First-principles data

compound	space group	system	functional	remark	result
HfO2	-	vacancy-mediated O self-diffusion, monoclinic, +2 charge state	RPA+ on HSE06's orbitals	not checked against measurements	migration barrier for a second-nearest-neighbor hop of 2.57 Å 0.38 eV
SiC	-	diffusion of interstitial B, 4H, +3 charge state	RPA+ on r2SCAN's orbitals	this method missed its lab check	diffusion barrier in the (0 0 1) plane 1.43 eV
Si2N2O	Cmc21, orthorhombic	diffusion of interstitial Sb, orthorhombic, +1 charge state	r2SCAN	-	migration barrier along [0 0 1] 1.00 eV
Al2O3	-	diffusion of interstitial Zr, corundum, +2 charge state	RPA+ on r2SCAN's orbitals	this method missed its lab check	migration barrier along [0 0 1] 2.92 eV